LDA predicts that Ti$_{4}$S$_{7}$Te [Pm] (-1% biaxial strain in the (001) plane) has a density of states within about 0.4 eV of the Fermi level of 0.478 states/eV per atom.
GGA-PBE gives Li$_{2}$Ni$_{3}$NbO$_{8}$ [P6$_{3}$mc] (-4.5% biaxial strain in the (0001) plane) a net magnetic moment of 0.21 μB/atom.
GGA-PBE predicts that Si$_{5}$C$_{3}$Ge$_{2}$ [R3m] (+1% biaxial strain in the (0001) plane) has a strain normal to the (0001) plane of -0.460 %.
GGA-PBEsol gives a sheet of ReMoSe3S a mean distance to the nearest neighbour of 2.456 Å, a height between the outermost atoms of 3.590 Å, a lattice constant a of 3.162 Å, a lattice constant b of 5.582 Å and a mean distance from the Re site to its 6 nearest neighbours of 2.471 Å.